| Formula | System | Method | Remark | ⁷³Ge quadrupolar coupling constant [MHz] | net spin within the atom's Voronoi cell [electrons] |
|---|---|---|---|---|---|
| alpha-quartz GeO2 | phosphorus–hafnium defect pair (P_Ge–Hf_Ge), charge 0, spin 1/2, about C1 symmetry, nucleus: Ge with 3 O at 1.77 to 1.79 Å, with the most spin | PBEsol on HSE06 geometries | this charge is never the stable one | 1.66 | 0.453 |